Relaxed structures from a DFT study of S substituting for Al at the coincidence interface of NiAl(110) with N-terminated wurtzite AlN(000-1)

They can include metastable forms and reference structures, such as a clean host or a free molecule. Learned potentials proposed many of the starting structures, and made any amorphous part.

A periodic cell (Al97N44Ni54S), relaxed in r2SCAN with the first 38 atoms held:
196
Lattice="0 8.0993 0 -11.4542 0 0 0.2327 -0.3445 24.4566" pbc="T T T"
N -10.831 3.317 20.547
N -6.683 7.758 20.545
N -9.78 0.406 20.621
N -1.451 1.138 20.65
N -4.585 1.871 20.622
N -7.696 2.583 20.568
N -2.509 4.079 20.589
N -5.62 4.825 20.615
N -8.712 5.543 20.612
N -0.382 6.274 20.596
N -3.549 7.023 20.559
Al -2.155 5.847 21.09
Al -3.206 0.655 21.216
Al -6.334 1.389 21.159
Al -9.443 2.183 21.192
Al -1.115 2.923 21.241
Al -10.458 5.036 21.162
Al -5.301 6.611 21.161
Al -0.059 -0.08 21.291
Al -4.247 3.633 21.283
Al -7.349 4.309 21.256
Al -8.4 7.311 21.261
Ni -6.362 7.704 23.45
Ni -9.267 3.592 23.529
Ni -3.523 7.71 23.565
Al -10.706 1.596 23.739
Al -7.821 1.606 23.709
Al -4.938 1.633 23.685
Al -2.098 1.623 23.724
Ni -6.432 3.643 23.675
Ni -0.684 3.629 23.657
Ni -3.584 3.658 23.727
Al -7.819 5.661 23.746
Ni -9.199 7.661 23.707
Ni -0.631 7.693 23.741
Al -10.674 5.668 23.791
Al -4.978 5.652 23.759
Al -2.094 5.662 23.805
Al -10.912 3.973 1.223
Al -8.074 3.975 1.227
Al -8.023 8.031 1.224
Al -5.211 8.042 1.179
Al -2.361 8.037 1.231
Ni -9.476 1.931 1.27
Ni -0.915 1.948 1.294
Ni -6.621 1.978 1.269
Ni -3.784 1.978 1.296
Al -5.213 3.986 1.268
Al -2.338 3.986 1.257
Ni -9.459 6.009 1.325
Ni -6.633 5.993 1.334
Ni -3.797 6.014 1.303
Ni -0.892 6.007 1.3
Al -10.908 8.027 1.27
Ni -6.611 8.032 3.246
Ni -3.775 8.03 3.248
Al -10.941 1.958 3.276
Al -8.056 1.954 3.275
Al -5.188 1.957 3.282
Al -2.35 1.959 3.293
Ni -9.497 3.977 3.251
Ni -6.626 3.985 3.315
Ni -3.769 3.984 3.326
Ni -0.917 3.98 3.271
Al -10.933 6.002 3.309
Al -8.062 6.006 3.328
Al -5.198 6.006 3.326
Al -2.34 6.006 3.311
Ni -9.49 8.036 3.3
Ni -0.929 8.031 3.275
Ni -9.526 1.931 5.25
Ni -6.59 1.95 5.25
Al -10.953 -0.072 5.295
Al -2.352 -0.068 5.328
Ni -3.759 1.97 5.321
Ni -0.95 1.962 5.294
Al -10.954 3.98 5.3
Al -8.083 3.979 5.294
Ni -9.531 6.006 5.338
Ni -3.752 5.992 5.343
Ni -0.918 6.024 5.345
Al -8.054 8.017 5.293
Al -5.176 8.023 5.298
Al -5.195 3.983 5.359
Al -2.329 3.986 5.365
Ni -6.626 5.979 5.35
Al -8.044 1.958 7.179
Ni -9.532 -0.065 7.276
Ni -6.579 -0.101 7.28
Ni -0.896 -0.081 7.315
Al -10.985 1.96 7.282
Al -5.217 1.981 7.334
Ni -9.518 3.917 7.261
Ni -3.771 -0.051 7.374
Al -2.34 1.944 7.403
Ni -6.703 4.034 7.362
Ni -3.764 3.98 7.431
Ni -0.899 3.971 7.413
Al -10.927 5.963 7.411
Al -8.128 6.025 7.35
Al -5.188 6.004 7.381
Al -2.329 5.998 7.391
Ni -9.473 1.906 9.076
Al -7.946 0.082 9.197
Ni -6.775 2.142 9.226
Al -2.217 -0.089 9.338
Al -5.237 -0.035 9.37
Ni -0.795 1.881 9.38
Ni -3.904 1.959 9.439
Al -2.313 3.898 9.429
Ni -10.804 3.966 9.417
Al -8.332 4.096 9.402
Al -5.309 4.055 9.377
Ni -0.879 5.911 9.41
Ni -6.74 6.118 9.397
Ni -3.721 5.998 9.468
Ni -9.61 6.327 9.479
S -10.031 0.237 10.409
Ni -3.647 -0.122 11.168
Ni -0.585 7.846 11.158
Al -5.751 1.957 11.292
Al -10.09 2.478 11.253
Ni -0.882 3.5 11.297
Ni -3.97 3.833 11.304
Ni -6.862 4.322 11.258
Al -10.82 5.371 11.325
Al -5.2 6.105 11.349
Al -8.076 6.495 11.318
Al -2.223 5.891 11.416
Al -2.482 1.843 11.453
N -9.496 2.207 13.034
N -8.343 7.246 13.043
N -3.15 0.762 13.088
N -6.247 1.454 13.068
N -0.099 -0.049 13.162
N -1.156 2.906 13.21
N -7.347 4.384 13.189
N -10.49 5.171 13.191
N -5.263 6.572 13.195
N -4.211 3.657 13.272
N -2.156 5.868 13.299
Al -9.784 0.388 13.567
Al -7.705 2.624 13.614
Al -10.862 3.39 13.738
Al -3.52 7.086 13.736
Al -6.626 7.791 13.663
Al -1.386 1.125 13.787
Al -4.534 1.911 13.78
Al -2.494 4.107 13.795
Al -5.611 4.801 13.774
Al -8.722 5.531 13.778
Al -0.416 6.351 13.799
N -9.761 0.39 15.529
N -7.695 2.592 15.558
N -10.812 3.345 15.63
N -8.731 5.547 15.648
N -3.531 7.055 15.644
N -6.657 7.773 15.578
N -1.44 1.134 15.664
N -4.56 1.865 15.656
N -2.48 4.085 15.695
N -5.61 4.814 15.666
N -0.393 6.291 15.687
Al -0.039 -0.044 16.213
Al -6.322 1.422 16.188
Al -9.429 2.135 16.164
Al -1.107 2.896 16.233
Al -4.232 3.634 16.234
Al -7.355 4.345 16.2
Al -10.473 5.1 16.233
Al -2.151 5.851 16.229
Al -5.284 6.583 16.195
Al -8.401 7.32 16.181
Al -3.183 0.695 16.252
N -0.061 -0.019 18.119
N -3.193 0.721 18.141
N -6.322 1.443 18.09
N -9.44 2.162 18.073
N -1.116 2.91 18.122
N -4.249 3.652 18.128
N -7.364 4.376 18.104
N -10.473 5.118 18.125
N -2.155 5.87 18.134
N -5.293 6.6 18.097
N -8.415 7.334 18.085
Al -9.777 0.421 18.713
Al -1.442 1.161 18.734
Al -4.582 1.901 18.709
Al -7.704 2.621 18.67
Al -10.82 3.35 18.665
Al -2.501 4.097 18.691
Al -5.624 4.839 18.702
Al -8.724 5.574 18.699
Al -0.393 6.317 18.688
Al -3.547 7.056 18.669
Al -6.674 7.785 18.656

A periodic cell (Al97N44Ni54S), relaxed in r2SCAN with the first 38 atoms held:
196
Lattice="0 8.0993 0 -11.4542 0 0 0.2327 -0.3445 24.4566" pbc="T T T"
N -10.831 3.317 20.547
N -6.683 7.758 20.545
N -9.78 0.406 20.621
N -1.451 1.138 20.65
N -4.585 1.871 20.622
N -7.696 2.583 20.568
N -2.509 4.079 20.589
N -5.62 4.825 20.615
N -8.712 5.543 20.612
N -0.382 6.274 20.596
N -3.549 7.023 20.559
Al -2.155 5.847 21.09
Al -3.206 0.655 21.216
Al -6.334 1.389 21.159
Al -9.443 2.183 21.192
Al -1.115 2.923 21.241
Al -10.458 5.036 21.162
Al -5.301 6.611 21.161
Al -0.059 -0.08 21.291
Al -4.247 3.633 21.283
Al -7.349 4.309 21.256
Al -8.4 7.311 21.261
Ni -6.362 7.704 23.45
Ni -9.267 3.592 23.529
Ni -3.523 7.71 23.565
Al -10.706 1.596 23.739
Al -7.821 1.606 23.709
Al -4.938 1.633 23.685
Al -2.098 1.623 23.724
Ni -6.432 3.643 23.675
Ni -0.684 3.629 23.657
Ni -3.584 3.658 23.727
Al -7.819 5.661 23.746
Ni -9.199 7.661 23.707
Ni -0.631 7.693 23.741
Al -10.674 5.668 23.791
Al -4.978 5.652 23.759
Al -2.094 5.662 23.805
Al -10.906 3.978 1.221
Al -8.068 3.978 1.223
Al -8.014 8.034 1.22
Al -5.202 8.047 1.18
Al -2.355 8.042 1.234
Ni -9.472 1.934 1.265
Ni -6.613 1.982 1.264
Ni -3.775 1.985 1.294
Ni -0.909 1.955 1.292
Al -5.205 3.992 1.265
Al -2.332 3.992 1.256
Ni -9.454 6.009 1.323
Ni -6.626 5.998 1.332
Ni -3.79 6.021 1.3
Ni -0.887 6.014 1.301
Al -10.903 8.031 1.267
Ni -6.598 8.046 3.25
Al -10.927 1.967 3.273
Al -8.045 1.966 3.264
Al -5.177 1.97 3.277
Al -2.335 1.969 3.291
Ni -9.487 3.99 3.252
Ni -6.616 3.999 3.302
Ni -3.752 4 3.319
Ni -0.901 3.987 3.269
Al -10.92 6.014 3.31
Al -8.049 6.019 3.322
Al -5.183 6.022 3.32
Al -2.327 6.018 3.309
Ni -9.475 8.042 3.284
Ni -3.766 8.046 3.259
Ni -0.913 8.037 3.278
Ni -9.496 1.966 5.241
Ni -6.587 1.971 5.239
Al -8.028 -0.061 5.285
Al -5.166 -0.06 5.314
Al -10.932 -0.05 5.29
Al -2.338 -0.049 5.321
Ni -3.744 1.984 5.308
Ni -0.922 1.978 5.295
Al -10.929 4.005 5.295
Al -8.067 4.001 5.287
Al -5.178 3.999 5.335
Ni -9.501 6.034 5.342
Ni -6.602 5.997 5.337
Ni -3.74 6.006 5.342
Ni -0.901 6.035 5.348
Al -2.312 4.001 5.355
Al -8.03 1.976 7.183
Ni -9.503 -0.057 7.272
Ni -6.582 -0.078 7.318
Ni -0.889 -0.015 7.332
Al -10.921 2.009 7.258
Al -5.209 1.983 7.297
Ni -9.478 4 7.29
Ni -6.656 4.033 7.321
Al -8.059 6.043 7.337
Ni -3.725 -0.04 7.39
Al -2.332 1.985 7.39
Ni -3.769 4.001 7.406
Ni -0.882 4.012 7.399
Al -10.899 5.991 7.389
Al -5.175 6.043 7.382
Al -2.312 6.029 7.378
Ni -9.425 1.957 9.1
Ni -6.738 2.097 9.214
Al -8.04 0.078 9.256
Al -10.793 -0.052 9.356
Al -2.168 -0.117 9.366
Al -5.235 -0.009 9.4
Ni -0.621 1.927 9.367
Ni -4.116 2.078 9.444
Ni -10.777 3.975 9.436
Al -8.23 4.028 9.411
Al -2.304 4.036 9.365
Al -5.348 4.134 9.38
Ni -0.789 5.981 9.427
Ni -9.447 6.117 9.423
Ni -6.71 6.155 9.424
Ni -3.722 6.068 9.485
S -2.383 1.957 10.707
Al -10.175 2.341 11.233
Ni -3.562 0.173 11.263
Al -5.855 2.002 11.342
Ni -0.935 3.441 11.34
Ni -3.975 3.941 11.293
Ni -6.851 4.413 11.291
Al -10.812 5.388 11.346
Al -8.108 6.525 11.33
Ni -0.524 7.64 11.32
Al -2.253 5.912 11.43
Al -5.148 6.213 11.394
N -9.518 2.174 13.008
N -8.367 7.262 13.049
N -6.294 1.454 13.088
N -0.116 -0.033 13.154
N -3.252 0.652 13.24
N -4.234 3.63 13.236
N -7.373 4.371 13.191
N -10.487 5.174 13.209
N -5.297 6.544 13.24
N -1.112 2.959 13.27
N -2.187 5.862 13.306
Al -9.808 0.384 13.605
Al -7.743 2.614 13.627
Al -1.491 1.167 13.68
Al -6.643 7.787 13.686
Al -4.539 1.876 13.78
Al -10.852 3.394 13.758
Al -2.505 4.085 13.785
Al -5.628 4.773 13.783
Al -8.732 5.537 13.785
Al -0.437 6.344 13.801
Al -3.563 7.045 13.821
N -9.778 0.386 15.544
N -1.458 1.129 15.623
N -7.718 2.587 15.567
N -6.673 7.769 15.596
N -4.585 1.867 15.668
N -10.801 3.344 15.652
N -2.502 4.074 15.694
N -5.63 4.798 15.675
N -8.737 5.55 15.656
N -0.409 6.286 15.687
N -3.552 7.013 15.714
Al -0.073 -0.037 16.198
Al -3.193 0.686 16.227
Al -6.335 1.421 16.193
Al -9.443 2.13 16.184
Al -1.116 2.88 16.202
Al -4.246 3.624 16.242
Al -7.372 4.338 16.207
Al -10.482 5.101 16.237
Al -2.161 5.83 16.247
Al -5.307 6.565 16.218
Al -8.415 7.319 16.193
N -0.074 -0.021 18.114
N -3.2 0.718 18.134
N -6.332 1.44 18.097
N -9.446 2.157 18.088
N -1.122 2.905 18.11
N -4.256 3.65 18.137
N -7.374 4.371 18.111
N -10.479 5.118 18.131
N -2.156 5.859 18.148
N -5.31 6.593 18.116
N -8.426 7.332 18.095
Al -9.79 0.417 18.711
Al -1.452 1.159 18.724
Al -4.586 1.895 18.703
Al -7.711 2.617 18.672
Al -10.831 3.347 18.658
Al -2.504 4.088 18.689
Al -5.632 4.832 18.705
Al -8.731 5.571 18.699
Al -0.399 6.316 18.687
Al -3.553 7.052 18.658
Al -6.684 7.783 18.658

A slab (Al97N44Ni54S, net moment 6.8 μB), relaxed in r2SCAN with the first 38 atoms held:
196
Lattice="0 8.0993 0 -11.4542 0 0 0 0 35.66" pbc="T T F"
N -9.78 0.406 13.835
N -4.585 1.871 13.835
N -7.696 2.583 13.781
N -10.831 3.317 13.76
N -2.509 4.079 13.802
N -5.62 4.825 13.829
N -8.712 5.543 13.826
N -0.382 6.274 13.809
N -3.549 7.023 13.772
N -6.683 7.758 13.758
N -1.451 1.138 13.863
Al -2.155 5.847 14.304
Al -3.206 0.655 14.429
Al -6.334 1.389 14.372
Al -9.443 2.183 14.405
Al -10.458 5.036 14.375
Al -5.301 6.611 14.374
Al -1.115 2.923 14.454
Al -4.247 3.633 14.496
Al -7.349 4.309 14.469
Al -8.4 7.311 14.474
Al -0.059 8.02 14.504
Ni -9.267 3.592 16.743
Ni -6.362 7.704 16.664
Ni -3.523 7.71 16.779
Al -7.821 1.606 16.923
Al -4.938 1.633 16.898
Al -2.098 1.623 16.938
Ni -6.432 3.643 16.889
Ni -0.684 3.629 16.87
Ni -3.584 3.658 16.941
Ni -9.199 7.661 16.92
Al -10.706 1.596 16.952
Al -10.674 5.668 17.004
Al -7.819 5.661 16.959
Al -4.978 5.652 16.973
Al -2.094 5.662 17.019
Ni -0.631 7.693 16.954
N -6.326 1.444 6.546
N -4.243 3.665 6.54
N -10.491 5.133 6.515
N -0.078 8.073 6.5
N -3.202 0.723 6.624
N -9.449 2.194 6.629
N -1.124 2.918 6.631
N -7.366 4.394 6.619
N -2.156 5.873 6.64
N -5.283 6.606 6.553
N -8.406 7.347 6.626
Al -9.85 0.407 6.948
Al -1.402 1.105 6.947
Al -4.621 1.937 6.921
Al -5.57 4.859 6.919
Al -0.35 6.331 6.904
Al -6.606 7.797 6.928
Al -7.655 2.588 6.962
Al -10.818 3.434 6.965
Al -2.547 4.087 6.973
Al -8.801 5.559 6.953
Al -3.589 7.039 6.977
N -9.772 0.4 8.892
N -1.465 1.147 8.892
N -4.56 1.859 8.894
N -7.714 2.622 8.901
N -10.828 3.327 8.91
N -2.482 4.087 8.911
N -5.63 4.804 8.892
N -8.729 5.556 8.896
N -0.418 6.29 8.902
N -3.518 7.028 8.92
N -6.675 7.759 8.903
Al -3.197 0.696 9.441
Al -6.317 1.422 9.38
Al -9.447 2.153 9.433
Al -1.122 2.892 9.439
Al -4.247 3.627 9.395
Al -7.361 4.376 9.434
Al -10.489 5.109 9.389
Al -2.142 5.844 9.442
Al -5.292 6.57 9.38
Al -8.406 7.315 9.431
Al -0.08 8.052 9.394
N -6.322 1.446 11.326
N -9.449 2.172 11.346
N -4.25 3.654 11.337
N -10.48 5.123 11.338
N -5.29 6.594 11.326
N -8.425 7.333 11.349
N -0.082 8.081 11.344
N -3.198 0.718 11.366
N -1.13 2.911 11.353
N -7.366 4.388 11.355
N -2.156 5.861 11.37
Al -6.671 7.782 11.837
Al -9.792 0.419 11.903
Al -1.453 1.159 11.92
Al -4.584 1.901 11.886
Al -7.701 2.623 11.862
Al -10.831 3.359 11.855
Al -2.51 4.093 11.883
Al -5.62 4.838 11.889
Al -8.735 5.574 11.894
Al -0.396 6.315 11.871
Al -3.549 7.051 11.851
Ni -9.239 1.586 18.949
Al -10.67 3.628 18.89
Al -7.838 3.627 18.888
Al -4.98 3.639 18.931
Al -2.099 3.64 18.924
Al -10.669 7.684 18.942
Al -7.788 7.687 18.894
Al -4.976 7.699 18.857
Al -2.122 7.695 18.912
Ni -6.388 1.629 18.954
Ni -3.55 1.631 18.984
Ni -0.671 1.609 18.973
Ni -6.402 5.649 18.999
Ni -9.222 5.662 18.993
Ni -3.56 5.671 18.971
Ni -0.652 5.666 18.974
Ni -9.246 3.632 20.92
Ni -0.658 3.636 20.926
Ni -6.388 7.691 20.936
Ni -3.545 7.693 20.94
Al -10.679 1.611 20.966
Al -7.822 1.609 20.967
Al -4.97 1.614 20.978
Al -2.101 1.614 20.975
Ni -6.402 3.637 20.968
Ni -3.537 3.642 20.97
Al -10.68 5.661 20.981
Al -7.824 5.664 20.995
Al -4.967 5.669 20.98
Al -2.097 5.666 20.977
Ni -9.237 7.685 20.979
Ni -0.67 7.688 20.963
Ni -9.254 1.601 22.989
Ni -6.401 1.622 22.995
Ni -3.534 1.621 22.998
Ni -0.655 1.607 22.985
Al -10.678 3.637 22.965
Al -7.837 3.635 22.976
Al -4.971 3.639 22.989
Al -2.079 3.645 22.973
Ni -9.26 5.676 23.018
Ni -6.394 5.652 22.999
Ni -3.538 5.663 22.984
Ni -0.648 5.675 23.01
Al -10.681 7.694 22.991
Al -7.813 7.693 23.008
Al -4.975 7.692 22.991
Al -2.104 7.69 22.991
Al -7.852 1.611 25.044
Al -4.987 1.621 25.019
Al -2.08 1.616 24.99
Al -10.674 1.665 25.033
Ni -6.436 3.639 25.017
Ni -3.525 3.644 24.98
Ni -9.223 3.655 24.974
Ni -0.655 3.66 24.981
Al -7.815 5.679 25.015
Al -4.976 5.673 25.015
Al -2.104 5.683 24.987
Ni -9.27 7.689 25.037
Ni -3.568 7.702 25.026
Ni -0.619 7.696 25.014
Al -10.669 5.624 25.063
Ni -6.403 7.704 25.067
Ni -3.517 1.596 26.972
Ni -0.647 1.626 27.006
Ni -6.412 1.652 27.042
Al -4.934 3.648 26.961
Al -2.072 3.649 26.968
Ni -10.614 3.712 26.99
Ni -9.172 5.722 27.035
Ni -6.439 5.655 27.032
Ni -3.536 5.683 26.997
Ni -0.685 5.693 26.992
Al -2.093 7.692 26.975
Ni -9.356 1.586 27.059
Al -7.928 3.559 27.1
Al -10.655 7.656 27.084
Al -7.831 7.749 27.116
Al -5.031 7.69 27.136
Ni -0.715 3.496 28.845
S -10.869 1.519 28.887
Ni -3.485 3.621 28.897
Ni -6.202 3.688 28.873
Al -10.681 5.469 28.925
Ni -3.45 7.653 28.915
Ni -0.744 7.685 28.897
Al -4.928 1.606 29.032
Al -7.888 5.385 29.048
Al -2.171 1.58 29.139
Al -2.04 5.609 29.128
Al -4.889 5.66 29.096

A slab (Al97N44Ni54S, net moment 6.8 μB), relaxed in r2SCAN with the first 38 atoms held:
196
Lattice="0 8.0993 0 -11.4542 0 0 0 0 35.66" pbc="T T F"
N -9.78 0.406 13.835
N -4.585 1.871 13.835
N -7.696 2.583 13.781
N -10.831 3.317 13.76
N -2.509 4.079 13.802
N -5.62 4.825 13.829
N -8.712 5.543 13.826
N -0.382 6.274 13.809
N -3.549 7.023 13.772
N -6.683 7.758 13.758
N -1.451 1.138 13.863
Al -2.155 5.847 14.304
Al -3.206 0.655 14.429
Al -6.334 1.389 14.372
Al -9.443 2.183 14.405
Al -10.458 5.036 14.375
Al -5.301 6.611 14.374
Al -1.115 2.923 14.454
Al -4.247 3.633 14.496
Al -7.349 4.309 14.469
Al -8.4 7.311 14.474
Al -0.059 8.02 14.504
Ni -9.267 3.592 16.743
Ni -6.362 7.704 16.664
Ni -3.523 7.71 16.779
Al -7.821 1.606 16.923
Al -4.938 1.633 16.898
Al -2.098 1.623 16.938
Ni -6.432 3.643 16.889
Ni -0.684 3.629 16.87
Ni -3.584 3.658 16.941
Ni -9.199 7.661 16.92
Al -10.706 1.596 16.952
Al -10.674 5.668 17.004
Al -7.819 5.661 16.959
Al -4.978 5.652 16.973
Al -2.094 5.662 17.019
Ni -0.631 7.693 16.954
N -6.326 1.444 6.545
N -4.243 3.665 6.541
N -10.491 5.133 6.515
N -0.078 8.073 6.5
N -3.202 0.723 6.624
N -9.449 2.194 6.629
N -1.124 2.918 6.631
N -7.366 4.394 6.619
N -2.156 5.873 6.639
N -5.283 6.606 6.553
N -8.406 7.347 6.626
Al -9.85 0.407 6.948
Al -1.402 1.105 6.947
Al -4.622 1.936 6.921
Al -5.57 4.859 6.919
Al -0.35 6.331 6.904
Al -6.606 7.797 6.928
Al -7.655 2.588 6.962
Al -10.818 3.434 6.965
Al -2.547 4.087 6.974
Al -8.801 5.559 6.953
Al -3.588 7.039 6.977
N -9.772 0.4 8.892
N -1.465 1.147 8.892
N -4.56 1.859 8.894
N -7.714 2.622 8.901
N -10.828 3.327 8.91
N -2.482 4.087 8.911
N -5.63 4.804 8.892
N -8.729 5.556 8.896
N -0.418 6.29 8.902
N -3.518 7.028 8.921
N -6.676 7.759 8.903
Al -3.197 0.696 9.441
Al -6.317 1.422 9.38
Al -9.447 2.153 9.433
Al -1.122 2.893 9.439
Al -4.247 3.627 9.395
Al -7.361 4.376 9.435
Al -10.489 5.109 9.389
Al -2.142 5.844 9.442
Al -5.292 6.57 9.38
Al -8.406 7.315 9.431
Al -0.08 8.052 9.394
N -6.322 1.446 11.326
N -9.449 2.172 11.346
N -4.25 3.654 11.337
N -10.48 5.123 11.338
N -5.29 6.594 11.326
N -8.425 7.333 11.349
N -0.082 8.081 11.344
N -3.198 0.718 11.366
N -1.13 2.911 11.353
N -7.366 4.388 11.355
N -2.156 5.861 11.37
Al -6.671 7.783 11.837
Al -9.792 0.42 11.904
Al -1.453 1.159 11.92
Al -4.584 1.901 11.886
Al -7.701 2.623 11.862
Al -10.831 3.36 11.855
Al -2.51 4.093 11.883
Al -5.62 4.839 11.889
Al -8.735 5.574 11.894
Al -0.396 6.315 11.871
Al -3.549 7.052 11.851
Al -10.67 3.625 18.888
Al -7.838 3.624 18.889
Al -4.98 3.637 18.933
Al -2.099 3.637 18.922
Al -10.669 7.682 18.944
Al -7.789 7.686 18.896
Al -4.976 7.698 18.856
Al -2.12 7.694 18.913
Ni -9.24 1.583 18.951
Ni -6.388 1.626 18.955
Ni -3.549 1.63 18.986
Ni -0.671 1.605 18.979
Ni -6.403 5.648 19
Ni -9.221 5.659 18.988
Ni -3.56 5.669 18.969
Ni -0.652 5.663 18.968
Ni -9.248 3.626 20.916
Ni -0.657 3.632 20.92
Ni -6.388 7.691 20.934
Ni -3.544 7.691 20.935
Al -10.683 1.607 20.971
Al -7.825 1.606 20.97
Al -4.966 1.613 20.979
Al -2.097 1.61 20.981
Ni -6.404 3.634 20.972
Ni -3.533 3.64 20.969
Al -10.678 5.656 20.974
Al -7.825 5.661 20.995
Al -4.967 5.666 20.98
Al -2.097 5.664 20.971
Ni -9.241 7.681 20.983
Ni -0.668 7.679 20.972
Ni -9.268 1.602 22.998
Ni -6.398 1.623 22.988
Ni -3.524 1.622 23.006
Ni -0.654 1.607 23.013
Al -10.68 3.641 22.96
Al -7.846 3.634 22.977
Al -4.966 3.636 22.99
Al -2.076 3.642 22.971
Ni -6.393 5.647 22.999
Ni -9.266 5.683 23.016
Ni -3.534 5.659 22.98
Ni -0.65 5.681 22.99
Al -10.683 7.693 23
Al -7.813 7.692 23.005
Al -4.97 7.689 22.985
Al -2.104 7.691 22.994
Al -7.84 1.603 25.014
Al -4.981 1.609 25.013
Al -2.062 1.606 25.023
Ni -6.435 3.633 25.012
Ni -3.51 3.628 24.985
Ni -9.244 3.656 24.975
Ni -0.65 3.674 24.965
Al -7.822 5.673 25.006
Al -4.971 5.658 25.01
Al -2.103 5.677 24.98
Ni -9.275 7.696 25.045
Ni -3.563 7.691 25.02
Ni -0.621 7.701 25.026
Al -10.694 1.672 25.07
Al -10.672 5.626 25.064
Ni -6.395 7.687 25.05
Ni -9.275 1.523 27.001
Ni -6.42 1.63 27.023
Ni -3.52 1.573 26.976
Al -4.933 3.623 26.955
Al -2.058 3.61 26.961
Ni -6.443 5.627 27.022
Ni -9.17 5.703 27.027
Ni -3.537 5.656 26.993
Ni -0.697 5.655 26.976
Al -2.108 7.661 26.977
Al -7.926 3.544 27.079
Ni -10.612 3.656 27.063
Al -10.661 7.624 27.112
Al -7.814 7.706 27.107
Al -5.032 7.665 27.116
Ni -0.621 1.519 27.171
S -10.597 2.119 28.719
Ni -0.847 3.518 28.916
Ni -3.5 3.579 28.895
Ni -6.217 3.653 28.857
Al -10.712 5.472 28.931
Ni -0.833 7.538 28.903
Ni -3.495 7.618 28.917
Al -4.953 1.572 29.02
Al -7.914 5.346 29.048
Al -4.923 5.628 29.084
Al -2.198 1.52 29.17
Al -2.115 5.572 29.161
